formula; case; method; mean net Bader charge of Lu [e]; mean net Bader charge of Hf [e]; mean net Bader charge of O [e]
P42/nmc-phase HfO2 whose cation sites are 6.25% Lu and whose O sites are 1.56% vacant, the vacancies compensating the dopant; clamped to the polar phase's (001) plane at -2% biaxial strain, in its own lowest orientation, one quasi-random Hf30Lu2O63 cell; r²SCAN+rVV10; 2.23; 2.73; -1.37